Within r2SCAN shifted to the HSE06 gap, BaNdReN4 (P2_1/m) is found to have a refractive index n along [010] at λ = 589 nm of 2.44, a refractive index at 589 nm normal to the ab plane of 2.46 and a refractive index n along [100] at λ = 589 nm of 2.55.

C11H10O2 (P-1) was studied in r2SCAN+rVV10 shifted to the HSE06 gap, where its refractive index n along [100] at λ = 589 nm equals 1.54, its n(589 nm) at 32° from the b axis equals 1.90 and its refractive index n for 589 nm light polarised at 20° to the c axis equals 2.24.

C4H16Cl6N2Ti (Pnnm) was studied in r2SCAN+rVV10 shifted to the HSE06 gap, where its refractive index n along [100] at λ = 589 nm equals 1.79, its refractive index n along [010] at λ = 589 nm equals 1.80 and its refractive index at 589 nm for light polarized along c equals 1.81.

K4Fe3F12 (C2/m) was studied in r2SCAN+U shifted to the HSE06 gap, where its refractive index at 589 nm approximately along c* equals 1.53, its refractive index n along [010] at λ = 589 nm equals 1.55 and its n (λ = 589 nm, E at 3° to a) equals 1.55.